Simulation summary

HSE06 gives a rhenium dopant on a silicon site (Re_Si) in 4H-SiC (polytype: 4H, defect charge: 0, total spin: 1/2, Si site: hexagonal, approx. defect point group: Cs) (remark: a mean over unlike nuclei or directions) a net spin on all the C atoms of 0.12 electrons, a net spin on all the Re atoms of 0.74 electrons and a net spin on all the Si atoms of 0.14 electrons.

r2SCAN on HSE06 geometries predicts that interstitial C in beta-Ga2O3 (C2/m) (charge +1, spin 1/2, about C1 symmetry) (remark: this charge is never the stable one) has a net spin on all the C atoms of 0.66 electrons, a net spin on all the Ga atoms of 0.09 electrons and a net spin on all the O atoms of 0.25 electrons.